crystal  system  theory  remark  result
amorphous mixed oxide of indium, gallium and zinc in the atomic proportions 5:1:3  O atom (bonded to 2 In and 1 Zn; to 3 In and 1 Zn without the defect; 3.50 Å from the defect) at interstitial H (charge -1; as H on metal; nearest metals Zn at 1.7 Å, In at 1.7 Å, Zn at 2.5 Å, In at 3.1 Å and In at 3.3 Å)  DFT (r2SCAN)  not checked against measurements; a learned potential made the glass; usually not the lowest form at this charge; without the cell's charged background, about 0.2 eV higher per unit of positive charge; with the core hole its sign may differ  initial-state oxygen 1s core-electron binding energy minus its mean value in the film without defects -0.08 eV; change in the atom's initial-state O 1s binding energy on introducing the defect -0.01 eV
gaseous [Sn(OMe)4]2  -  PBE0-D3(BJ)  -  dipole moment of the molecule, μ 0.02 D; highest occupied molecular orbital eigenvalue, ε_HOMO -7.64 eV; theoretical H-L gap 6.15 eV; vibrational zero-point energy 882.5 kJ mol⁻¹; standard molar entropy at 298 K 817 J/(mol K); harmonic frequency of the mode with the highest IR intensity 1105 cm⁻¹